DFT results

r²SCAN+rVV10 on r²SCAN geometries run on hexagonal tantalum nitride (space group P-6m2, #187), cleavage along a (10-10) plane doped with Pt at Ta sites, WC-type, 1/4 Pt per primitive surface cell (2.95 per nm²), neutral, cleavage plane between layers spaced 1.70 Å, one side N-terminated, the other Ta-terminated (remark: not checked against measurements; r2SCAN probably overstates the clean faces' magnetism; the clean faces are a reconstruction, which may need heat to form) finished: change in relaxed ideal work of fracture per Pt atom (energy at the new surface minus that in the bulk, negative if embrittling) = -1.74 eV, relative change in relaxed cleavage energy compared with the pristine crystal = -16.7 %, ideal work of separation to form two relaxed surfaces = 4.11 J m⁻²